DFT results

At the LDA on r2SCAN+rVV10 geometries level, a slab model of the monoclinic Hf₀.₅Zr₀.₅O₂ (1̄11) surface (P21/c, free-standing, 6 cation layers) (Hf and Zr in alternate planes, with 2 H2O taken up on each face, doped with 1 Ge for Hf per 44 Å² cell, dopants in the outermost cation layer at the face with the higher vacuum level before doping) (remark: not checked against measurements; includes a lasting rearrangement of the host) shows a solution energy (rutile GeO₂ consumed, monoclinic HfO₂ formed) of 0.416 eV per Ge.